{"formula": "AlH2(Me-amd)* on Al–Rh-terminated RhAl(110)", "case": "Me-amd: N,N'-dimethylacetamidinate", "xc": "rev-vdW-DF2", "C-C bond length within the adsorbate [Å]": 1.49, "Al-H bond length within the adsorbate [Å]": 1.98}